Simulation summary

| Compound | Space group | System | Method | Result |
|---|---|---|---|---|
| CaF2 | Fm-3m | H substituting for F (H_F) | DFT-r2SCAN | d_min(H–F), q = +2 1.13 Å; distance of the H atom from the lattice site, charge +2 1.46 Å; d_min(H–Ca), q = -2 2.40 Å; distance of the H atom from the lattice site, charge -2 2.14 Å |
| alpha-AlF3 | - | H interstitial (H_i) | DFT-HSE06 | d_min(H–F), q = +1 1.12 Å; d_min(H–Al), q = -1 1.70 Å |